At the optB86b-vdW level, Ta₂Mn₃Al [No. 123] (-3.6% biaxial strain parallel to (110)) shows an electronic DOS in a window of about ±0.2 eV centered on the Fermi energy of 0.829 states/eV per atom, a spin polarization near EF of -64.32 %, a highest spin magnetic moment among all atomic sites of 0.797 μ_B, a strain energy of 46.69 meV per atom and a ⟨σ∥⟩ (tension positive) of -16.60 GPa. According to DFT (LDA), ZrV₅Cr₂ [No. 139] has an electronic DOS in a window of about ±0.2 eV centered on the Fermi energy of 1.634 states/eV per atom. According to DFT-r2SCAN, Fe₆MnGe [No. 123] has an electronic DOS in a window of about ±0.2 eV centered on the Fermi energy of 0.743 states/eV per atom, a spin polarization near EF of -13.75 % and a highest spin magnetic moment among all atomic sites of 2.775 μ_B. At the r²SCAN+D3(BJ)-ATM level, Ca₆In₂O [No. 225] (-1% biaxial strain parallel to (110)) shows an electronic DOS in a window of about ±0.2 eV centered on the Fermi energy of 0.996 states/eV per atom, a strain energy of 1.388 meV per atom and a ⟨σ∥⟩ (tension positive) of -0.842 GPa. At the LDA (VWN) level, WCo4Ga3 [P4/mmm] shows an electronic DOS in a window of about ±0.2 eV centered on the Fermi energy of 0.611 states/eV per atom. According to DFT-PBEsol, Ca₂Au₅Al₂ [No. 123] (+1% biaxial strain parallel to (100)) (remark: doubtful) has an electronic DOS in a window of about ±0.2 eV centered on the Fermi energy of 0.412 states/eV per atom. According to LDA (VWN), YAl [No. 63] has an electronic DOS in a window of about ±0.2 eV centered on the Fermi energy of 1.197 states/eV per atom and a mean Fermi speed of 2.674 10⁵ m/s. At the TPSS level, AlSb (aluminum antimonide) [No. 166] (at 4 GPa) shows an electronic DOS in a window of about ±0.2 eV centered on the Fermi energy of 0.506 states/eV per atom and a mean Fermi speed of 14.19 10⁵ m/s.